Simulation summary

Calculations on Ta₂YO₅N in Pna2₁ with HSE06, on the structure from HSEsol yield a high-frequency dielectric constant (HSE06) of 4.99.

With HSE06, on the structure from r²SCAN+rVV10, we obtain for Sn₈Si₄TeSe₅S₁₀ in P1 a high-frequency dielectric constant (HSE06) of 7.96.

Calculations on Au₂Cu₃K in P6/mmm with r²SCAN, for the best-conducting or the mean polarisation yield a lowest plasmon energy for the most conductive or the average polarisation of 7.21 eV.

Calculations on Zr₂MgB₄C in R-3m with r²SCAN yield a minimum over directions of the r2SCAN phonon-limited resistivity ρ at room temperature of 17.40 μΩ cm, a resistivity ratio of the least conductive to the most conductive direction at the r2SCAN level of 1.12, a ρph(77 K) from Ziman's formula with r2SCAN of 0.89 μΩ cm, a temperature coefficient of resistivity (TCR) due to electron-phonon scattering at room temperature of 0.525 % per K, a Drude mean free time of electrons at room temperature from the r2SCAN functional of 19.5 fs and a r2SCAN plasma frequency of 3.73 eV.

Calculations on Cr₃Fe₅Bi₈O₂₄ in P1 with r²SCAN+U yield a net magnetization of 0.05 μB per atom.

Calculations on the (1 0 0) Zn₅Te₄S surface in Imm2 with r²SCAN+rVV10 yield an ionization potential (IP) of 5.56 eV.

With r²SCAN+rVV10, we obtain for DySi₃O in P-3m1 a MFP below which phonons contribute 50% of κ_lat at room temperature (r²SCAN, BTE) of 45.6 nm, a directionally averaged lattice thermal conductivity κl at room temperature for a monoisotopic composition (Peierls–Boltzmann equation, r2SCAN) of 18.66 W/m·K and a proportion of heat-carrying phonon scattering due to four-phonon interactions in an r2SCAN BTE calculation at room temperature of 4.5 %.

With perturbation theory for the dielectric response (r²SCAN), we obtain for GaBiBa₄Sb₂O₁₂ in P4/m an ε∞ (polaron model input) of 4.88.

With r²SCAN+rVV10, we obtain for beryllium arsenide in I-42d a modulus of rigidity of 65 GPa and an elastic modulus of 155 GPa.

Calculations on Be₁₃Zn₃Cd₄Te₂₀ in P-4m2 with r²SCAN+rVV10 yield an average volume per atom of 25.5 Å³/atom.

With r²SCAN, we obtain for Ge₂SbO₆ in P4₂/mnm an average volume per atom of 10.7 Å³/atom.

Measurements on NiO (Fm-3m) find a formation enthalpy of -244 kJ/mol (298 K). With r²SCAN+U, we obtain for nickelous oxide in P-3m1 an enthalpy of formation of -1.03 eV atom⁻¹.

With HSE06, we obtain for Mg₅Ge₂N₆ in Pmma (temperature: 300) a phonon thermal conductivity in the direction of highest conductivity at room temperature from HSE06 Boltzmann transport calculations of 27.43 W/m·K, a mean phonon thermal conductivity κph at room temperature for isotopically pure material (Boltzmann transport, HSE06) of 14.91 W/m·K, a proportion of heat-carrying phonon scattering due to 4-phonon interactions at room temperature (Peierls-Boltzmann equation, HSE06 hybrid functional) of 7.0 %, a HSE06 BTE mean free path Λ50 at 50% thermal conductivity accumulation at room temperature of 27.0 nm, a lattice contribution to the a-axis thermal conductivity at room temperature (HSE06 + BTE) of 7.45 W/m·K and a κ_lat along the b axis at room temperature from the phonon Boltzmann equation in HSE06 of 27.43 W/m·K.

With PBEsol, we obtain for Ga₆ON₅ in P3m1 a density of 5.97 g/cm³, a formation energy with respect to competing phases of 120 meV per atom and a total DOS at the Fermi energy of 0.16 per eV per atom.

Calculations on fluorite-type copper dialuminide with phonons alone in r²SCAN, at 300 K yield an electronic mean free path ℓ at room temperature calculated with r²SCAN of 24.0 nm.

With r²SCAN, we obtain for NaCa2Ga2N2F in P4/nmm a bulk modulus B0 of 75 GPa.

With at 0 K, r²SCAN, we obtain for Al₂GaF₇ in Pmc2₁ a largest component of the clamped Pockels tensor of 5.05 pm/V, a largest clamped electro-optic figure of merit n³r/ε with ε along the field of 12.46 pm/V and a clamped n³r along the optimal direction of 172.3 pm/V.

With r²SCAN, we obtain for BiHf in P4/nmm a density of 11.74 g/cm³, a formation energy with respect to competing phases of 13 meV per atom, a cohesive energy (E_coh) of 4.56 eV atom⁻¹ and a total DOS at the Fermi energy of 0.55 per eV per atom.

With r²SCAN, we obtain for the (0 0 1) Be₄Cu₃Ni surface in I4/mmm (treated as non-magnetic) a surface energy per unit area of 1.93 J/m2.

With r²SCAN, we obtain for Si₇As₅ in P2/m an enthalpy of formation of -0.08 eV atom⁻¹.

Calculations on NdCs₃Sb₂O₆ in P-3m1 with HSE06 (remark: 4f levels left out) yield a computed lowest direct bandgap of 3.95 eV and a computed band-gap energy (incl. SOC) of 3.89 eV.

With r²SCAN, we obtain for Sc12Ti5N18 in P-1 an enthalpy of formation of -2.05 eV atom⁻¹.

With Boltzmann equation in r²SCAN, we obtain for SnZrO₄ in Cmmm (temperature: 300) a directionally averaged lattice thermal conductivity κL at room temperature from the r2SCAN phonon BTE of 29.45 W/m·K, a r2SCAN phonon thermal conductivity κph in the direction of poorest heat conduction at room temperature of 23.7 W/m·K, a ratio of κL in the most conductive direction to that in the least conductive at room temperature (Boltzmann transport, r²SCAN) of 1.66, an average relative linewidth ⟨Γ/ω⟩ at room temperature from the r2SCAN phonon Boltzmann equation of 1.28 % and a wave-like tunneling fraction of the lattice thermal conductivity at room temperature from the Boltzmann transport equation with r2SCAN of 1.14 %.

With r²SCAN+D4, we obtain for the (0 0 1) antimony(III) oxide fluoride surface in P2₁2₁2₁ an ionization potential (IP) of 6.10 eV.